Compound, Space group, System, Functional, Work function [eV]
orthorhombic YbPtZn, "Pnma, no. 62", (210) facet, r2SCAN, 3.50
BaAu, Pnma, (001) surface, PBE, 2.34
trigonal NaLiPt2Al2, "P-3m1, no. 164", (0001) facet, r2SCAN+rVV10, 2.70
SrCu4As2, R-3m, (0001) surface, PBE, 3.95
orthorhombic AcPdGe2, "Immm, no. 71", (105) facet, r2SCAN, 3.46
tetragonal CsRh2Se2, "I4/mmm, no. 139", (103) facet, PBE, 3.52
tetragonal BaPt2As2, "P4/nmm, no. 129", (101) facet, r2SCAN, 4.36
Ca3SiO, Pm-3m, (110) surface, r2SCAN+rVV10, 1.88